Computed values

1. 3R-MoS2 (space group R3m): RS-DDH theoretical minimum direct energy gap 2.223 eV